DFT results

zinc-blende MgSe (F-43m) was studied in G0W0@r2SCAN, where its p-type Fermi surface complexity factor N_v*K* from G0W0 equals 2.0, its hole mass m_h at the G_0W_0 level (min. over directions) equals 1.28 m₀, its m_h* (G0W0, heaviest direction) equals 1.28 m₀, its assured N_v*K* for holes from single-shot GW equals 2.0 and its assured hole density-of-states effective mass (G0W0) equals 2.02 m₀.

Ag2BeSnS4 (I-42m) was studied in G0W0@r2SCAN, where its p-type Fermi surface complexity factor N_v*K* from G0W0 equals 2.2, its hole mass m_h at the G_0W_0 level (min. over directions) equals 0.70 m₀, its m_h* (G0W0, heaviest direction) equals 0.92 m₀, its assured N_v*K* for holes from single-shot GW equals 2.1 and its assured hole density-of-states effective mass (G0W0) equals 1.35 m₀.

wurtzite-derived zinc silicon nitride was studied in G0W0@r2SCAN, where its p-type Fermi surface complexity factor N_v*K* from G0W0 equals 4.2, its hole mass m_h at the G_0W_0 level (min. over directions) equals 0.55 m₀, its m_h* (G0W0, heaviest direction) equals 3.68 m₀, its assured N_v*K* for holes from single-shot GW equals 3.8 and its assured hole density-of-states effective mass (G0W0) equals 2.79 m₀.

Within G0W0@r2SCAN, Zr3SiO8 (I-42m) is found to have a p-type Fermi surface complexity factor N_v*K* from G0W0 of 1.8, a hole mass m_h at the G_0W_0 level (min. over directions) of 2.85 m₀, a m_h* (G0W0, heaviest direction) of 3.05 m₀, an assured N_v*K* for holes from single-shot GW of 1.8 and an assured hole density-of-states effective mass (G0W0) of 3.92 m₀.

Within G0W0@r2SCAN, BaTeS3 (Pnma) is found to have a p-type Fermi surface complexity factor N_v*K* from G0W0 of 3.1, a hole mass m_h at the G_0W_0 level (min. over directions) of 0.79 m₀, a m_h* (G0W0, heaviest direction) of 6.53 m₀, an assured N_v*K* for holes from single-shot GW of 3.1 and an assured hole density-of-states effective mass (G0W0) of 2.72 m₀.

Cd2Sn3O8 (P4332) was studied in G0W0@r2SCAN, where its p-type Fermi surface complexity factor N_v*K* from G0W0 equals 3.7, its hole mass m_h at the G_0W_0 level (min. over directions) equals 7.04 m₀, its m_h* (G0W0, heaviest direction) equals 7.04 m₀, its assured N_v*K* for holes from single-shot GW equals 3.0 and its assured hole density-of-states effective mass (G0W0) equals 13.15 m₀.

Li2HgSnSe4 (I-42m) was studied in G0W0@r2SCAN, where its p-type Fermi surface complexity factor N_v*K* from G0W0 equals 0.9, its hole mass m_h at the G_0W_0 level (min. over directions) equals 0.85 m₀, its m_h* (G0W0, heaviest direction) equals 1.19 m₀, its assured N_v*K* for holes from single-shot GW equals 0.9 and its assured hole density-of-states effective mass (G0W0) equals 0.90 m₀.

Ra4Zr3TiO12 (P4/mmm) was studied in G0W0@r2SCAN, where its p-type Fermi surface complexity factor N_v*K* from G0W0 equals 0.9, its assured N_v*K* for holes from single-shot GW equals 0.8 and its assured hole density-of-states effective mass (G0W0) equals 1.82 m₀.

half-Heusler ZrNiSn (F-43m) was studied in G0W0@r2SCAN, where its p-type Fermi surface complexity factor N_v*K* from G0W0 equals 5.5, its hole mass m_h at the G_0W_0 level (min. over directions) equals 1.10 m₀, its m_h* (G0W0, heaviest direction) equals 1.10 m₀, its assured N_v*K* for holes from single-shot GW equals 5.5 and its assured hole density-of-states effective mass (G0W0) equals 3.41 m₀.

Within G0W0@r2SCAN, AlAsO4 (I-4) is found to have a p-type Fermi surface complexity factor N_v*K* from G0W0 of 3.1, a hole mass m_h at the G_0W_0 level (min. over directions) of 13.59 m₀, a m_h* (G0W0, heaviest direction) of 18.82 m₀, an assured N_v*K* for holes from single-shot GW of 1.7 and an assured hole density-of-states effective mass (G0W0) of 13.55 m₀.

CaZn2N2 (P-3m1) was studied in G0W0@r2SCAN, where its p-type Fermi surface complexity factor N_v*K* from G0W0 equals 2.4, its hole mass m_h at the G_0W_0 level (min. over directions) equals 0.68 m₀, its m_h* (G0W0, heaviest direction) equals 1.31 m₀, its assured N_v*K* for holes from single-shot GW equals 2.4 and its assured hole density-of-states effective mass (G0W0) equals 1.46 m₀.

Within G0W0@r2SCAN, Sc3GaO6 (R-3) is found to have a p-type Fermi surface complexity factor N_v*K* from G0W0 of 5.0, a hole mass m_h at the G_0W_0 level (min. over directions) of 3.74 m₀, a m_h* (G0W0, heaviest direction) of 7.30 m₀, an assured N_v*K* for holes from single-shot GW of 5.0 and an assured hole density-of-states effective mass (G0W0) of 9.84 m₀.